Calculated properties

## MnS (P63/mmc)
r2SCAN results
largest atomic moment: 4.26 μB
magnetisation: 0.00 T
lead of parallel spins over the best other order: -147 meV per magnetic atom
experiment: MnS (α, Fm-3m): ordered moment = 5 μB (for Mn, low temperature, neutron diffraction)

## Au2MnPd (I4/mmm)
PBE results
largest atomic moment: 4.05 μB
magnetisation: 0.78 T
size of the spin polarisation at Fermi level: 7 %
lead of parallel spins over the best other order: 51 meV per magnetic atom

## Mn2O4V (Pna21)
r2SCAN+U results
remark: the magnetic order is undecided
largest atomic moment: 4.19 μB
magnetisation: 0.00 T
lead of parallel spins over the best other order: -19 meV per magnetic atom

## CoF4O2W (C2)
PBE results
largest atomic moment: 2.57 μB
magnetisation: 0.28 T
lead of parallel spins over the best other order: -5 meV per magnetic atom

## F12Fe3Li2Ni (P2)
HSE06 results
largest atomic moment: 4.12 μB
magnetisation: 0.69 T
lead of parallel spins over the best other order: -23 meV per magnetic atom

## Ge2LiMn5 (I-42d)
r2SCAN results
largest atomic moment: 3.82 μB
magnetisation: 0.21 T
size of the spin polarisation at Fermi level: 68 %
lead of parallel spins over the best other order: -160.9 meV per magnetic atom

## Ba3O9Tc2Ti (Amm2)
r2SCAN+U results
largest atomic moment: 1.49 μB
magnetisation: 0.00 T
lead of parallel spins over the best other order: -391 meV per magnetic atom

## Ba2MoO6Y (C2/m)
r2SCAN+U results
largest atomic moment: 0.53 μB
magnetisation: 0.08 T
lead of parallel spins over the best other order: 2 meV per magnetic atom

## F13Mo3Sn2 (P-1)
PBE results
largest atomic moment: 1.60 μB
magnetisation: 0.00 T
lead of parallel spins over the best other order: -137 meV per magnetic atom

## BEu2Pd4Pt2 (Imm2)
r2SCAN results
largest atomic moment: 6.58 μB
magnetisation: 1.04 T
size of the spin polarisation at Fermi level: 89 %
lead of parallel spins over the best other order: 2 meV per magnetic atom

## ClFeI5Th (P1)
r2SCAN+U results
largest atomic moment: 3.63 μB
magnetisation: 0.00 T
lead of parallel spins over the best other order: -1 meV per magnetic atom

## Mo2O4Zn (Fd-3m)
r2SCAN+U results
largest atomic moment: 1.73 μB
magnetisation: 0.00 T
lead of parallel spins over the best other order: -226 meV per magnetic atom